First-principles data

Calculations on Hf2CB [R-3m] (on the lattice of Hf2CN) with optB88-vdW yield a theoretical band gap of 0.00 eV.

Calculations on Cd₂CaP₂ [P3̄m1, No. 164] with DFT (PBEsol) yield an electron band mass of 0.11 m₀.